At the r²SCAN+rVV10 level, monoclinic Sn4AsTe2S in P2/m shows a Sn–As nearest-neighbor distance of 2.89 Å, a Sn–S nearest-neighbor distance of 2.91 Å and a Sn–Te nearest-neighbor distance of 3.12 Å.

According to r2SCAN meta-GGA, trigonal Mg3PtCu2 in P-3m1 has a Mg–Pt nearest-neighbor distance of 2.70 Å and a Mg–Cu nearest-neighbor distance of 2.71 Å.

At the r²SCAN+U level, monoclinic Sr2MnNpO6 in P21/c shows a Np–O nearest-neighbor distance of 2.08 Å, a Mn–O nearest-neighbor distance of 2.13 Å and a Sr–O nearest-neighbor distance of 2.52 Å.

At the r2SCAN meta-GGA level, YPdGa3 in I-4m2 shows a minimum Ga–Ga interatomic distance of 2.42 Å, a Pd–Ga nearest-neighbor distance of 2.53 Å and an Y–Ga nearest-neighbor distance of 3.15 Å.

According to r²SCAN+U+rVV10, BiMnO2Cl in P21/m has a Mn–O nearest-neighbor distance of 2.11 Å, a Bi–O nearest-neighbor distance of 2.12 Å and a Mn–Cl nearest-neighbor distance of 2.46 Å.

At the r2SCAN meta-GGA level, orthorhombic SrMg2Ga6 in Immm shows a minimum Ga–Ga interatomic distance of 2.49 Å, a Mg–Ga nearest-neighbor distance of 2.68 Å and a Sr–Ga nearest-neighbor distance of 3.21 Å.

At the r²SCAN+U level, monoclinic Mn13Cr3O32 in C2/m shows a Mn–O nearest-neighbor distance of 1.90 Å and a Cr–O nearest-neighbor distance of 1.91 Å.

According to r2SCAN meta-GGA, tetragonal Rh2CrAl in P4/mmm has a Rh–Al nearest-neighbor distance of 2.60 Å and a Rh–Cr nearest-neighbor distance of 2.60 Å.